Q: What does HSE06 hybrid DFT give for a slab model of the (11-20) surface of Pt$_{7}$Ni$_{2}$ (film thickness ~7 Å, {211}-oriented with respect to the parent cubic axes, Ir in place of the outermost Pt)?
A: The near-Fermi-level density of states (DOS, window half-width ≈ 0.2 eV) is 0.472 states/eV per atom, the spin polarisation near the Fermi level is 3.82 % and the largest atomic spin magnetic moment is 1.445 Bohr magnetons.

Task: estimate the r2SCAN meta-GGA result for Ni$_{5}$Ge$_{2}$ (Cccm).
Answer: near-Fermi-level density of states (DOS, window half-width ≈ 0.4 eV) 0.682 states/eV per atom

Q: What does EV93 give for TiCr$_{2}$O$_{6}$ (P-31m)?
A: The near-Fermi-level density of states (DOS, window half-width ≈ 0.4 eV) is 0.445 states/eV per atom, the spin polarisation near the Fermi level is 100 % and the largest atomic spin magnetic moment is 2.051 Bohr magnetons.

Q: What does sX-LDA give for the (0 1 0) surface of SrCaHgP$_{2}$ (Cmc2$_{1}$) (film 8.3 angstroms in thickness)?
A: The EA is 2.20 eV.